Calculated properties

Crystal & Symmetry & Case & Functional & Remark & Total (electronic + ionic) dielectric constant & measured \\
\hline
InAl3As4 & P-43m & - & DFT-PBE & doubtful & 13 & - \\
β-silicon carbide & - & uniaxial ε_[001] = +2.4%, ε⊥ = 0 & DFT-PBEsol & - & 11 & unstrained SiC (3C, F-43m): static permittivity = 10 \\
Al4AsSb3 & I-42m & (001) biaxial strain, ε = -2.4% & DFT-PBEsol & doubtful & 13 & - \\
InGa3Al2P6 & P-4m2 & (110) biaxial strain, ε = -1% & DFT-PBEsol & doubtful & 12 & - \\
rutile TiO2 & P42/mnm & - & DFT-PBEsol & - & 446 & static permittivity = 114 (rutile, powder state) \\
cubic indium germanate & - & P = 4 GPa & DFT-PBEsol & - & 18 & - \\
WS2 & P63/mmc & -3% biaxial strain in the (0001) plane & PBE+D3(BJ) & - & 12 & - \\
MgLa2P2Te & P-6m2 & - & DFT-PBE & doubtful & 20 & - \\
lead tetrafluoride & I4/mmm & - & PBE+D3(BJ) & - & 10 & - \\
lithium iodide & Fm-3m & - & DFT-PBE & - & 20 & static permittivity = 16.85 \\
HfTi3O8 & C222 & - & DFT-PBEsol & - & 70 & - \\
zirconium germanate & I-4m2 & P = 2 GPa & DFT-PBEsol & - & 13 & - \\
Hf3ZrO8 & Amm2 & uniaxial ε_[001] = +3%, ε⊥ = 0 & DFT-PBEsol & - & 120 & - \\
Mo2Se3Te & P3m1 & (0001) biaxial strain, ε = +1.5% & PBE+D3(BJ) & doubtful & 16 & - \\
CdZnSeTe & P3m1 & in the MgZnSeTe lattice & DFT-PBEsol & doubtful & 11 & - \\
NaCl-type cesium bromide & - & - & DFT-PBEsol & - & 6 & CsBr (CsCl type, Pm-3m): static permittivity = 6.66 \\
KBe2BO3F2 & R32 & - & DFT-PBEsol & - & 6 & - \\
InScZnO4 & R3m & - & DFT-PBEsol & - & 14 & - \\
InGaP2 & Pmn2_1 & (001) biaxial strain, ε = -2.25% & DFT-PBE & doubtful & 14 & - \\
YLuO3 & P3m1 & - & DFT-PBE & - & 21 & - \\
ScMg2Se3F & P-6m2 & +3% biaxial strain in the (0001) plane, other dimensions held & DFT-PBEsol & - & 35 & - \\
BaSrFeH6 & F-43m & in the BaCaFeH6 lattice & DFT-PBEsol & doubtful & 11 & - \\
zinc-blende gallium nitride & - & P = 4 GPa & DFT-PBE & - & 11 & GaN (zincblende, F-43m) at ambient pressure: static permittivity = 9.3 \\
HZO & P-4m2 & (001) biaxial strain, ε = -0.8% & DFT-PBE & - & 78 & Hf0.5Zr0.5O2 (alloy, mixed orthorhombic/tetragonal): static permittivity = 61 (298 K, 10 nm ALD film, oxygen-deficient (0.1 s ozone dose), 1 kHz, zero bias, small-signal capacitance) \\
cadmium metaarsenate & P-31m & (0001) biaxial strain, ε = -1.5% & DFT-PBEsol & - & 11 & - \\
alpha-quartz silica & P3_221 & -3% uniaxial strain parallel to [1-100] & DFT-PBEsol & - & 5 & unstrained SiO2 (quartz, P3121): static permittivity = 4.52 \\
CaBrCl & P2/m & +2.4% biaxial strain in the (001) plane & DFT-PBEsol & - & 8 & - \\
Ga2BP3 & Imm2 & (001) biaxial strain, ε = -3% & DFT-PBEsol & doubtful & 12 & - \\
half-Heusler HfPtGe & F-43m & - & DFT-PBE & doubtful & 21 & - \\
PbFCl-type lanthanum fluorosulfide & - & - & DFT-PBEsol & doubtful & 17 & - \\
CsLuC2O6 & C2/c & P = 20 GPa & DFT-PBEsol & - & 8 & - \\
LaOBiSe2 & P4/nmm & on the lattice of LaOBiS2 & PBE+D3(BJ) & doubtful & 55 & - \\